## monoclinic Sn2SeSO10 (C2)
MACE-MPA-0 (machine-learned potential) results
heat of formation: -1.33 eV/atom

## rhombohedral GaZn3Y4 (R-3m)
PBEsol results
heat of formation: -0.44 eV/atom

## trigonal Ga2Cu2LaMg (P-3m1)
r2SCAN+SOC results
remark: doubtful: it includes the strain energy of another functional's geometry
heat of formation: -0.42 eV/atom

## orthorhombic AlGa2P3 (C222)
PBEsol results
heat of formation: -0.46 eV/atom

## rhombohedral Mn2Se3 (R-3)
MACE-MPA-0 (machine-learned potential) results
heat of formation: -0.50 eV/atom

## tetragonal Mg4Ca4Si3Ge (I4mm)
MS0 results
remark: doubtful: it includes the strain energy of another functional's geometry
heat of formation: -0.43 eV/atom

## Zr4NbZn3 (P4/mmm)
WC results
remark: doubtful: it includes the strain energy of another functional's geometry
heat of formation: -0.21 eV/atom

## tetragonal InAu4 (I4/m)
r2SCAN+D3(BJ) results
heat of formation: -0.12 eV/atom

## monoclinic Ca2Sr4SSe3Te2 (C2/m)
SG4 results
heat of formation: -1.84 eV/atom

## cubic In2Y6N (Fm-3m)
r2SCAN+D3(BJ)-ATM results
heat of formation: -0.80 eV/atom

## tetragonal Bi4Sc3ZrCd4 (I-42m)
MACE-MPA-0 (machine-learned potential) results
heat of formation: -0.30 eV/atom

## orthorhombic MnCa2O4 (Pbam)
PBEsol results
heat of formation: -2.54 eV/atom

## monoclinic Pt4Pd4Fe (C2/m)
HSE06 results
remark: doubtful: it includes the strain energy of another functional's geometry
heat of formation: -0.21 eV/atom

## tetragonal Y8Ge5Sn (I-4)
OFR2 results
heat of formation: -0.95 eV/atom

## Cu2ZnSiSSe3 (Cm)
HSE06 results
heat of formation: -0.58 eV/atom

## monoclinic VTa3S10 (Pm)
LDA results
remark: doubtful: it includes the strain energy of another functional's geometry
heat of formation: -0.70 eV/atom

## rhombohedral Bi3ScS6 (R-3)
PBEsol results
heat of formation: -0.75 eV/atom

## Mg2ZrO4 (C2/m)
r2SCAN+rVV10 results
heat of formation: -3.24 eV/atom

## tetragonal SnCaSeS (I-4m2)
WC results
heat of formation: -1.29 eV/atom

## rhombohedral CdK4P2 (R-3m)
r2SCAN+D3(BJ) results
remark: doubtful: it includes the strain energy of another functional's geometry
heat of formation: -0.46 eV/atom

## hexagonal Ga3FeNb2 (P63/mmc)
HSE06 results
remark: doubtful: it includes the strain energy of another functional's geometry
heat of formation: -0.30 eV/atom

## tetragonal NiCs2Cl5 (I4mm)
r2SCAN results
heat of formation: -1.56 eV/atom

## orthorhombic AgYSe2 (P212121)
PET-OMat-S (machine-learned potential) results
heat of formation: -1.23 eV/atom

## monoclinic Nb2TiSiGe5 (C2)
r2SCAN+SOC results
heat of formation: -0.38 eV/atom